Computed values

When a (001) slab of ZnSe<sub>2</sub>O<sub>5</sub> (zinc diselenite) (No. 60) (top layer Se, then O) is calculated with r2SCAN meta-GGA, the tensile surface stress averaged over directions is 0.8 N/m.

We ran r2SCAN meta-GGA on the (100) C15 YFe<sub>2</sub> surface (No. 227) (top layer half a plane of Fe, then Y) and found that its tensile surface stress averaged over directions is 1.4 N/m.

When the (311) MgCu2-type YNi<sub>2</sub> surface (top layer half a plane of Ni, then Y) is calculated with r2SCAN meta-GGA, the tensile surface stress averaged over directions is 2.6 N/m.

When the (100) surface of Pd7Se2 (P21/c) (ending in Pd over Pd and Se) is calculated with r2SCAN meta-GGA, the tensile surface stress averaged over directions is 1.0 N/m.

When a (0 0 1)-oriented tetragonal NdPd2Si2 surface (I4/mmm, tetragonal) (top layer a half layer of Nd, then Si) is calculated with r2SCAN meta-GGA, the tensile surface stress averaged over directions is 0.9 N/m.

We ran r2SCAN meta-GGA on the (101) La<sub>2</sub>IrGa<sub>10</sub> surface (No. 139) (top layer Ga, then Ga, Ga, Ga and La) and found that its tensile surface stress averaged over directions is 2.2 N/m.

When the (100) Zr<sub>5</sub>Te<sub>4</sub> surface (No. 87) (top layer Te, then Zr) is calculated with r2SCAN meta-GGA, the tensile surface stress averaged over directions is -0.2 N/m.

When the (0001) Zr<sub>5</sub>Pt<sub>3</sub> surface (No. 193) (top layer half a plane of Zr, then Zr<sub>3</sub>Pt<sub>3</sub>) is calculated with r2SCAN meta-GGA, the tensile surface stress averaged over directions is 1.8 N/m.

We ran r2SCAN+U on the (10-11) ilmenite-type cobalt titanate surface (top layer O, then Co) and found that its tensile surface stress averaged over directions is -0.8 N/m.

When the (100) Ca<sub>2</sub>Cu surface (No. 62) (top layer Cu, then 2 Ca) is calculated with r2SCAN+rVV10, the tensile surface stress averaged over directions is 0.2 N/m.

We ran r2SCAN+U+rVV10 on the (01-1) In<sub>2</sub>Cr<sub>3</sub>F<sub>8</sub> surface (No. 2) (top layer In (out of InF), then F, F, Cr, InF, F, Cr, F, F (out of InF) and Cr) and found that its tensile surface stress averaged over directions is 0.3 N/m.

When the (10-10) LaAl<sub>12</sub>O<sub>19</sub> surface (No. 186) (top layer La (out of LaAl<sub>6</sub>O<sub>2</sub>), then O, half a plane of O, Al<sub>6</sub>O<sub>2</sub> (out of LaAl<sub>6</sub>O<sub>2</sub>) and 2 O) is calculated with r2SCAN meta-GGA, the tensile surface stress averaged over directions is 1.7 N/m.

We ran r2SCAN meta-GGA on the (10-14) CaGaSn surface (No. 194) (top layer Ga, then Sn) and found that its tensile surface stress averaged over directions is 1.1 N/m.

We ran r2SCAN meta-GGA on the (100) L12 LiAl<sub>3</sub> surface (top layer half a plane of LiAl, then 2 Al) and found that its tensile surface stress averaged over directions is 1.2 N/m.

When the (10-10) surface of BaCN2 (R-3c) (ending in N over Ba) is calculated with r2SCAN meta-GGA, the tensile surface stress averaged over directions is 0.4 N/m.

When the (110) HfZr<sub>3</sub>C<sub>4</sub> surface (No. 221) (top layer half a plane of Zr<sub>2</sub>C<sub>2</sub>, then HfZrC<sub>2</sub>) is calculated with r2SCAN meta-GGA, the tensile surface stress averaged over directions is 0.9 N/m.